According to r2SCAN meta-GGA, Ti<sub>2</sub>CoCu<sub>3</sub>Al<sub>2</sub> (Pm) has a density of states within about 0.4 eV of the Fermi level of 0.644 states/eV per atom.

At the vdW-DF-cx level, Nb<sub>4</sub>AlC<sub>3</sub> MAX phase shows a density of states within about 0.4 eV of the Fermi level of 0.313 states/eV per atom.